We ran PET-OMAD-S (machine-learned potential) on Ti$_8$C$_5$ (space group R$\bar{3}$m) (+0.5% biaxial strain in the (0001) plane) and found that its volume is 12.1 Å³/atom.